Compound  Symmetry  System  Functional  Calculated largest spacing between adjacent energy levels near the Fermi level [eV]  Calculated energy gap between occupied and unoccupied states [eV]
Ge3Sn2SiN8  Pm, no. 6  -  r2SCAN  1.878  1.878
MgCaRb2Sb2  P-4m2, no. 115  neutral Mg-on-Ca antisite (Mg_Ca), 24-atom supercell  B3LYP  2.119  2.119